Computed values

Q: What does PBE+D3(BJ) give for Mo$_2$S$_3$Se (space group P$\bar{3}$m1)?
A: The unit-cell parameter a is 3.179 Å, the c-axis length is 24.47 Å, the theoretical density is 5.693 g/cm3, the mean nearest-neighbour distance is 2.422 Å, the minimum first-shell coordination distance d$_{min}$ of Mo is 2.398 Å and the longest Mo bond length in the first coordination shell is 2.516 Å.